Simulation summary

initially bare TiN(100) surface with N replaced by 2 O (1.4 per nm²), recoil ejection of TiO2 from the surface, kick along the outward normal to the group TiO2 as a whole with ligands that it shared with its neighbours, which has 4 Ti-N and 4 O-Ti bonds to the surface and whose Ti lies 1.65 Å below the highest atom, 0.71 nm² cell at 0 K, one trajectory after a recoil of 13.15 eV
functional: r2SCAN molecular dynamics
instantaneous restoring force experienced by the TiO₂ moiety at time 97.62 fs: 1.57 eV/Å
instantaneous restoring force experienced by the TiO₂ moiety at time 122.35 fs: 0.34 eV/Å
instantaneous restoring force experienced by the TiO₂ moiety at time 151.57 fs: 0.15 eV/Å